## Cs2CeI4Br2 [C2/m]
r2SCAN with spin–orbit coupling results
r²SCAN bandgap including SOC: 0.81 eV

## Ag2CdSiSe2S2 [Fmm2, No. 42]
r2SCAN with spin–orbit coupling results
r²SCAN bandgap including SOC: 0.95 eV

## C13H16N2O6S [P1]
r2SCAN with spin–orbit coupling results
r²SCAN bandgap including SOC: 2.46 eV

## CaPd3Ti4O12 [Im-3, No. 204]
r2SCAN with spin–orbit coupling results
r²SCAN bandgap including SOC: 0.77 eV

## Ag2AuPS4 [Fmm2, No. 42]
r2SCAN with spin–orbit coupling results
r²SCAN bandgap including SOC: 1.37 eV

## CoSbO4 [Cmmm, No. 65]
r2SCAN with spin–orbit coupling results
r²SCAN bandgap including SOC: 0.26 eV

## Zn4Si2O7(OH)2 [Cm]
r2SCAN with spin–orbit coupling results
r²SCAN bandgap including SOC: 3.77 eV

## C2H10F7N2Ta [C2/c]
r2SCAN with spin–orbit coupling results
r²SCAN bandgap including SOC: 6.01 eV

## Ba2PbB6O12 [R-3c, No. 167]
r2SCAN with spin–orbit coupling results
r²SCAN bandgap including SOC: 4.19 eV

## Rb3IrH6 [Fm-3m, No. 225]
r2SCAN with spin–orbit coupling results
r²SCAN bandgap including SOC: 3.22 eV

## RbLuP2S6 [P-1]
r2SCAN with spin–orbit coupling results
r²SCAN bandgap including SOC: 2.98 eV

## LiLaBiH [P4/nmm, No. 129]
r2SCAN with spin–orbit coupling results
r²SCAN bandgap including SOC: 0.20 eV

## Rb6AuI2Br3 [C2/m, No. 12]
r2SCAN with spin–orbit coupling results
r²SCAN bandgap including SOC: 3.73 eV

## RaTi(PO4)2 [C2/m, No. 12]
r2SCAN with spin–orbit coupling results
r²SCAN bandgap including SOC: 3.14 eV

## C15H11ClO [P-1, No. 2]
r2SCAN with spin–orbit coupling results
r²SCAN bandgap including SOC: 2.33 eV

## Th(AsO4)Br [C2/m]
r2SCAN with spin–orbit coupling results
r²SCAN bandgap including SOC: 3.48 eV